Computed values

1. amorphous SiO2 with 4.1 Si-CH3 per nm², etch step (*O)3Si(CH3) + HF(g) + HF(g) → (*O)2SiF(CH3) + *OH + HF(g) (HF breaking the Si-O back bond, with a second HF as the proton's relay), at the Si that starts bonded to O at 1.61, O at 1.64, O at 1.66 and C at 1.84 Å, whose 1.66 Å bond breaks, 1.45 nm² cell: RPBE//r2SCAN+rVV10 (remark: not checked against measurements; one patch of a glass that a learned potential made; one site of one small amorphous model) ΔE_ads of the co-adsorbed reactant pair (negative if favorable) -0.38 eV, net energy change from separated reactants to separated products at the best site located -1.70 eV